Computed values

With DFT-PBEsol, we obtain for inverse spinel NiAl2O4 [P4122] (plane: (0 0 1), along: 1 0 0) an ideal shear strength of 26.4 GPa and a shear strain corresponding to the ideal shear strength of 26 %.